Ge3Si (Pmc21, no. 26) / HSE06 / computed maximum bandgap in the neighbourhood of the Fermi energy 0.743 eV / computed occupied-unoccupied gap 0.743 eV
KCu3Se2 (C2/m, no. 12), neutral selenium vacancy defect (VSe) (4-fold site), 36-atom supercell / LDA / computed maximum bandgap in the neighbourhood of the Fermi energy 0.590 eV / computed occupied-unoccupied gap 0.590 eV
Ca3SbBr3 (Pm-3m, no. 221), neutral calcium vacancy defect (VCa), 28-atom supercell / HSE06 / computed maximum bandgap in the neighbourhood of the Fermi energy 1.586 eV / computed occupied-unoccupied gap 0.418 eV / total spin magnetic moment of the cell 2 Bohr magnetons / maximum site-projected spin moment 0.497 Bohr magnetons
Ta3TeI7 (P63mc, no. 186), iodine-site selenium (SeI) (site 2 of 3), substituted fraction x = 1/28 / PBE0 / computed maximum bandgap in the neighbourhood of the Fermi energy 1.473 eV / computed occupied-unoccupied gap 1.473 eV / total spin magnetic moment of the cell 1 Bohr magnetons / maximum site-projected spin moment 0.288 Bohr magnetons